Computed values

Within r²SCAN+rVV10, substitutional Sn on the Zn site (Sn_Zn) (site 2 of 2) in 4H-zinc sulfide (No. 186) (1 in 16) is found to have a ΔE_sub of 2.74 eV.